Computed values

transition-state theory on HSE06-D3(BJ)//r2SCAN+rVV10 run on Si(110) surface with each topmost Si atom capped by one hydrogen atom, reaction SiH3Me → SiH2Me* + H* (opening one of the surface's Si-Si bonds; SiH3Me = methylsilane), supercell area 1.25 nm², p_gas = 10 Pa (remark: r2SCAN+rVV10 missed its lab check on sticking probabilities; with estimated vibrations) finished: log10 of the rate constant of the reaction from the adsorbed state in s⁻¹ (250 °C) = -12.6
transition-state theory on ωB97M-V//r2SCAN+rVV10 run on amorphous HfO2 with 6.7 OH/nm², reaction SiMe3(NMe2) → SiMe3* + NMe2* (with further changes of bonds; SiMe3(NMe2) = (dimethylamino)trimethylsilane), supercell area 1.19 nm², p_gas = 10 Pa (remark: r2SCAN+rVV10 missed its lab check on sticking probabilities; one patch of a glass that a learned potential made; with estimated vibrations) finished: log10 of the rate constant of the reaction from the adsorbed state in s⁻¹ (250 °C) = -2.5
transition-state theory on HSE06-D3(BJ)//r2SCAN+rVV10 run on amorphous Al2O3 with 7.2 OH/nm², reaction O-H* + Mo(PhEt)2 → O-Mo(PhEt)(PhEt·H)* (Mo(PhEt)2 = bis(ethylbenzene)molybdenum) at a full inhibitor layer of bis(dimethylamino)dimethylsilane (bound by SiMe2(NMe2)2 + H* → SiC4H12N* + C2H7N; 1.8 per nm²), supercell area 1.11 nm², p_gas = 10 Pa (remark: not checked against measurements; a spectator ligand has slipped on or left its metal; an unconfirmed saddle; crowded by its periodic images; one patch of a glass that a learned potential made; the slab has a lower form; with estimated vibrations) finished: log10 of the rate constant of the reaction from the adsorbed state in s⁻¹ (250 °C) = -19.4
transition-state theory on optB88-vdW//r2SCAN+rVV10 run on clean W(110), reaction HfCp(NMe2)3 → Hf(C5H5)(NMe2)2* + NMe2* (HfCp(NMe2)3 = (cyclopentadienyl)tris(dimethylamido)hafnium) at a full inhibitor layer of trimethoxy(propyl)silane (bound by Si(nPr)(OMe)3 → SiC5H13O2* + CH2O* + ½ H2; 2.0 per nm²), supercell area 1.48 nm², p_gas = 10 Pa (remark: not checked against measurements; from a constrained structure, not a true saddle; the inhibitors move aside, over an unknown barrier; with estimated vibrations) finished: log10 of the rate constant of the reaction from the adsorbed state in s⁻¹ (250 °C) = -31.4
transition-state theory on ωB97M-V//r2SCAN+rVV10 run on NH2/OH/NH-terminated amorphous Si2N2O (1.7, 3.4 and 3.4 groups/nm², respectively), reaction O-H* + HfCp(NMe2)3 → O-Hf(NMe2)3* + CpH (HfCp(NMe2)3 = (cyclopentadienyl)tris(dimethylamido)hafnium), supercell area 1.18 nm², p_gas = 10 Pa (remark: r2SCAN+rVV10 missed its lab check on sticking probabilities; its edge-sharing tetrahedra may be unusually reactive; one patch of a glass that a learned potential made; the slab has a lower form; with estimated vibrations) finished: log10 of the rate constant of the reaction from the adsorbed state in s⁻¹ (250 °C) = 2.3
transition-state theory on rev-vdW-DF2//r2SCAN+rVV10 run on amorphous SiO2 with 4.1 OH/nm², reaction O-[C4H12NSi]* + Zr(NMe2)4 → O-Zr(NMe2)3* + [C4H12NSi]NMe2 (Zr(NMe2)4 = tetrakis(dimethylamido)zirconium) at a full inhibitor layer of bis(dimethylamino)dimethylsilane (bound by SiMe2(NMe2)2 + H* → SiC4H12N* + C2H7N; 2.1 per nm²), less one molecule per cell,, supercell area 1.45 nm², p_gas = 10 Pa (remark: not checked against measurements; one patch of a glass that a learned potential made; the reference layer relaxed to a lower form; the slab has a lower form; with estimated vibrations) finished: log10 of the rate constant of the reaction from the adsorbed state in s⁻¹ (250 °C) = -4.5
transition-state theory on optB88-vdW//r2SCAN+rVV10 run on clean Ru(0001), reaction MoO2Cl2 → MoOCl2* + O* at a full inhibitor layer of trimethoxy(propyl)silane (bound by Si(nPr)(OMe)3 → SiC6H15O3* + ½ H2; 1.9 per nm²), supercell area 1.57 nm², p_gas = 10 Pa (remark: not checked against measurements; from a constrained structure, not a true saddle; the adsorbed precursor is ionized, so this holds only at about one per cell; the inhibitors move aside, over an unknown barrier; the top may be a constrained point on the way into the layer; with estimated vibrations) finished: log10 of the rate constant of the reaction from the adsorbed state in s⁻¹ (400 °C) = 9.7, log10 of the forward rate per site in s⁻¹, ignoring the reverse reaction (400 °C) = 3.8
transition-state theory on HSE06-D3(BJ)//r2SCAN+rVV10 run on hydroxylated monoclinic ZrO2 (-111) surface with a bridging OH density of 4.5 nm⁻², reaction Hf(MeCp)2Me2 → Hf(MeCp)2Me* + Me* (Hf(MeCp)2Me2 = dimethylbis(methylcyclopentadienyl)hafnium), supercell area 1.33 nm², p_gas = 10 Pa (remark: r2SCAN+rVV10 missed its lab check on sticking probabilities; with estimated vibrations) finished: log10 of the rate constant of the reaction from the adsorbed state in s⁻¹ (250 °C) = 6.6